Compound  Symmetry  Case  Theory  Remark  Result
TaN  P-62m  B trapped at a vacancy of N, B next to 5 Ta, including the vacancy's formation, B taken from B2H6 with release of H2, removed N referred to the pure element  RPBE on rescaled r2SCAN geometries  not checked against measurements  solution energy (without zero-point energy) 1.80 eV; solution energy (with zero-point energy from r2SCAN) 1.51 eV
titanium disilicide (TiSi$_2$)  Cmcm, orthorhombic  free-standing (110) slab, 1.14 nm thick,, 20-layer slab, Si-terminated on both sides, outermost Si–Si interlayer spacing 0.40 Å before relaxation  RPBE on rescaled r2SCAN geometries  not checked against measurements  excess energy over the bulk crystal (0 K, surplus atoms referred to diamond Si) 0.246 eV/atom; excess energy per nominal surface area (0 K, surplus atoms referred to diamond Si) 1.55 J/m²
wurtzite AlN  P63mc  B on Al's site next to Si on Al's site, charge 0, C1 symmetry, atom: the defect's Si, with 4 N as neighbours  DFT (r2SCAN)  -  on-site force constant (stiffest axis, with all other atoms held) 40.3 eV/Å²; on-site force constant (middle axis, with all other atoms held) 29.2 eV/Å²; on-site force constant (softest axis, with all other atoms held) 28.5 eV/Å²
amorphous In-Ga-Zn oxide (In:Ga:Zn = 2:3:1)  -  hydroxyl's O at interstitial H (charge +1)  LAK on r2SCAN geometries  such values missed their lab check; a learned potential made the glass; some sites aren't minima in HSE06; some sites include a lasting rearrangement of the glass  size of the quadrupole coupling C_Q of ¹⁷O (mean over 34 sites) 5.75 MHz; size of the quadrupole coupling C_Q of ¹⁷O (lowest of 34 sites) 3.72 MHz; size of the quadrupole coupling C_Q of ¹⁷O (highest of 34 sites) 7.44 MHz; scatter (1σ) of the size of the quadrupole coupling C_Q of ¹⁷O (over 34 sites) 0.73 MHz; size of the quadrupole coupling C_Q of ¹⁷O (mean over the 4 sites where it's bonded to 2 Ga) 6.01 MHz; size of the quadrupole coupling C_Q of ¹⁷O (mean over the 3 sites where it's bonded to 2 In and 1 Zn) 4.55 MHz
sinoite (disilicon dinitride oxide)  -  substitutional chromium on the silicon site ($\mathrm{Cr_{Si}}$), charge 0, spin 1, about C1 symmetry, nucleus: N with 2 Si at 1.71 to 1.72 Å and 1 Cr at 1.82 Å, 1.82 Å from the atom with the most spin  DD-PBE0 on HSE06 geometries  -  isotropic ¹⁴N hyperfine coupling a -6.05 MHz; axial ¹⁴N hyperfine coupling b (A∥ = a + 2b) -0.65 MHz; quadrupole coupling eQVzz/h of ¹⁴N -1.48 MHz; net spin on the atom (in its Voronoi cell) -0.009 electrons
indium monophosphide (InP)  -  substitutional oxygen on the phosphorus site complexed with substitutional oxygen on the phosphorus site ($\mathrm{O_{P}}$–$\mathrm{O_{P}}$), charge +2, C2v symmetry, atom: the other of the defect's two O, with 3 In as neighbours  DFT (r2SCAN)  the structure may be metastable in r2SCAN  single-atom (Einstein) wavenumber (stiffest axis, with all other atoms held) 389 cm-1; single-atom (Einstein) wavenumber (middle axis, with all other atoms held) 375 cm-1; single-atom (Einstein) wavenumber (softest axis, with all other atoms held) 219 cm-1
Si nitride Si-N scission by H$_3$PO$_4$ (Si(NH$_2$)$_3$-NH$_2$ cluster, aqueous phase)  -  microsolvated by 6 extra waters, 1 mol/L etchant, associative route  ωB97M-V/C-PCM//B3LYP-D4  this method missed its lab check  Gibbs energy of the reactant complex relative to the separated reactants (25 °C) -5.9 kJ/mol; Gibbs energy of the first transition state relative to the separated reactants (Si-O forms and H transfer, 25 °C) 26.4 kJ/mol; Gibbs energy of the intermediate relative to the separated reactants (adduct, 25 °C) -66.1 kJ/mol; Gibbs energy of the second transition state relative to the separated reactants (Si-N breaks, 25 °C) -29.9 kJ/mol; Gibbs energy of the product complex relative to the separated reactants (25 °C) -89.9 kJ/mol
amorphous In-Ga oxide (In:Ga = 1:5)  -  O atom (bonded to 1 In and 2 Ga; 3.03 Å from the defect) at an O vacancy holding one H (charge -1; as H on metal; the missing O was bonded to 1 In and 2 Ga; nearest metals Ga at 1.3 Å, Ga at 2.0 Å, In at 2.2 Å, Ga at 3.5 Å and Ga at 3.6 Å)  DFT (r2SCAN)  not checked against measurements; a learned potential made the glass; metals trap two of the electrons, and in HSE06 such forms are almost never as stable as charge +1; without the cell's charged background, about 0.2 eV higher per unit of positive charge; with the core hole its sign may differ  initial-state O 1s binding-energy shift (relative to its element's mean in the defect-free film) -0.36 eV; initial-state O 1s binding-energy shift (relative to the same atom without the defect) -0.01 eV
α-AlF3(11-20)  -  ligand transfer F* + B(CH3)3 → CH3* + BF(CH3)2, which hands CH3 to a top Al atom (originally bonded to 5 F), 1.39 nm² cell  RPBE//r2SCAN+rVV10  not checked against measurements  energy of the most strongly bound state found (relative to the separated reactants) 0.13 eV; reaction energy (from the most strongly bound state found to the separated products) 0.14 eV
HCO adsorbed on O-precovered Ru(0001) with 11.8 O atoms per nm²  -  lateral cell area: 1.02 nm²  r2SCAN+rVV10//rev-vdW-DF2  the same calculation in rev-vdW-DF2 missed its lab check on clean surfaces; an adsorbed state may be short-lived  change in adsorption energy from the clean surface (positive if weaker) 0.76 eV
second transition state in the aqueous cleavage of the Si-O bond of Si(OH)2F-OH by HO2⁻ (keeping its O-O bond)  -  3 further explicit waters, etchant at 1 mol/L, associative path; at this point: Si-O breaks and H transfer  B3LYP-D4/C-PCM  -  Si-O distance (bond to the leaving group) 2.258 Å; magnitude of the imaginary frequency 186 cm-1
gallium mononitride (GaN)  -  substitutional zinc on the gallium site complexed with substitutional manganese on the gallium site ($\mathrm{Zn_{Ga}}$–$\mathrm{Mn_{Ga}}$), charge +1, spin 1, about Cs symmetry, nucleus: Ga with 4 N at 1.93 to 2.02 Å, 3.2 Å from the atom with the most spin, mean of 2 alike  hybrid DFT (HSE06)  the isotropic part lacks core polarization  principal ⁶⁹Ga hyperfine value (smallest in size) 24.2 MHz; principal ⁶⁹Ga hyperfine value (middle in size) 24.6 MHz; principal ⁶⁹Ga hyperfine value (largest in size) 29.9 MHz
CH$_3$CH(CH$_2$)OH* → CH$_3$C(CH$_2$)OH* + H* on W(110)  -  -  harmonic transition-state theory on rev-vdW-DF2  this method missed its lab check on barriers  log10 of the forward rate constant in s⁻¹ (200 °C) 11.3; log10 of the forward rate constant in s⁻¹ (300 °C) 11.4; log10 of the forward rate constant in s⁻¹ (400 °C) 11.6; log10 of the backward rate constant in s⁻¹ (300 °C, per site at unit coverages) 4.7
the reaction SiH3N(C(CH3)(NCH(CH3)2))(CH(CH3)2)* → SiH2N(C(CH3)(NCH(CH3)2))(CH(CH3)2)* + H* on Co/Si-terminated CoSi(100)  -  -  optB88-vdW//rev-vdW-DF2  the same calculation in rev-vdW-DF2 missed its lab check; a lower, chelated state may have been missed; it probably has a faster way to split  activation barrier from the adsorbed reactant 0.50 eV
Ag at the Σ5 (001) twist grain boundary in fcc Ir  -  area per solute atom of 0.74 nm²  DFT (r2SCAN)  this method missed its lab check  segregation energy from a substitutional site in bulk Ir (negative if bound) (most stable site) -0.88 eV
β-carborundum  -  substitutional chlorine on the carbon site ($\mathrm{Cl_{C}}$), net magnetization 0 μB (q = +3), 1 μB (q = +2)  HISS  this method missed its lab check  transition level above valence band (+3/+2) 1.91 eV; transition level below conduction band (+3/+2) 0.84 eV
SiHF$_2$-SiH$_3$ + ClO⁻ reaction in water (Si–Si bond oxidation, silicon cluster model)  -  1 M etchant, +3 explicit H2O, multi-step oxidation  DLPNO-CCSD(T)/CBS//B3LYP-D4 plus ωB97M-V/SMD solvation  this method missed its lab check; no saddle was found, so a constrained structure stands in for it  Gibbs energy of the second transition state relative to the separated reactants (Si-O forms and Si-O breaks, 25 °C) 41.2 kJ/mol
the aqueous cleavage of the Hf-O bond of Hf(OH)3-OHf(OH)3 (a cluster model of HfO2) by HF  -  no further explicit waters, etchant at 1 mol/L, a path on which the metal first binds the new group  ωB97M-V/C-PCM//B3LYP-D4  this method missed its lab check; in ωB97M-V/SMD it lies below a neighboring minimum, so is no barrier from that side; includes the metal's uptake of water; the metal may hold too few waters; forms with a further bridge, which can be much lower, were left out  Gibbs energy of the third transition state relative to the separated reactants (Hf-O breaks, 25 °C) -14.3 kJ/mol
fluorite calcium difluoride  -  substitutional gallium on the calcium site ($\mathrm{Ga_{Ca}}$)  r2SCAN with HSE06 band edges  a charge may not be stable; an unsure finite-size correction; the host's gap may be too narrow; this method missed its lab check  transition level above valence band (-1/-3) 9.25 eV; transition level below conduction band (-1/-3) 0.20 eV; transition level above valence band (-3/-4) 9.33 eV; transition level below conduction band (-3/-4) 0.11 eV
C_N defect near the interface of Si$_3$N$_4$ with the polar faces of GaN  -  Ga-face GaN(0001)/Si$_3$N$_4$, interface no. 1, 1.4 Å on the GaN side  hybrid DFT (HSE06)  one site in one model; shallow levels aren't counted  stable charge with the Fermi level at the VBM of GaN 1 e; stable charge with the Fermi level at the CBM of GaN -1 e
formation of CH$_2$CH$_2$OH* and H* from CH$_3$CH$_2$OH* on the Rh(111) slab with Cp preadsorbed at a surface density of 1.9 nm⁻²  -  lateral cell area: 1.57 nm²  harmonic transition-state theory on RPBE//rev-vdW-DF2  -  log10 of the backward rate constant in s⁻¹ (300 °C, per site at unit coverages) 7.8
non-crystalline SiO$_2$ bearing 4.1 fluorine atoms per nm²  -  etch step (*O)SiF3 + HF(g) + H2O(g) → *OH + H2O(g) + SiF4(g) (HF breaking the last Si-O back bond, with H2O as the proton's relay; once the site has reacted with 1 HF), four-coordinate Si site, Si-F = 1.56/1.57/1.57 Å and Si-O = 1.61 Å in the initial state, 1.61 Å bond dissociates, 1.45 nm² periodic cell  rev-vdW-DF2//r2SCAN+rVV10  not checked against measurements; one patch of a glass that a learned potential made; one site of one small amorphous model; the surface is metastable, as it has a lower form  co-adsorption energy of both molecules before reaction (negative if bound) -0.90 eV; reaction energy (from the separated reactants to the separated products) -0.24 eV; reaction energy (from the separated reactants to the separated products, at the best site found) -0.30 eV; reaction energy (from the separated reactants to the adsorbed products, before desorption) -1.11 eV; desorption energy of both gaseous products 0.88 eV
vacuum-separated ZrO$_2$ (101) slab containing 8 cation planes and constructed from the non-centrosymmetric orthorhombic structure (space group Pca2_1)  -  c-axis polarization, substitution of 2 F for one O on both sides of the slab (3 per side, cell area 37 Å²)  LDA on r2SCAN+rVV10 geometries  not checked against measurements; includes the effect of the field from its faces' net charge; it may have no barrier to the lower form; only metastable  energy relative to the bulk monoclinic (P21/c) phase and free HF and H2O at 0 K -225.8 meV per cation
A-type lanthanum sesquioxide  -  substitutional bismuth on the lanthanum site ($\mathrm{Bi_{La}}$), net magnetization 0 μB (q = +2), 1 μB (q = +1)  HISS  one charge is never the lowest (negative U); one vibration describes it poorly; such barriers missed their lab check, and real ones can be far lower  classical capture barrier from the configuration-coordinate curves (electron capture at charge +2) 1.02 eV; Marcus capture barrier (electron capture at charge +2) 0.26 eV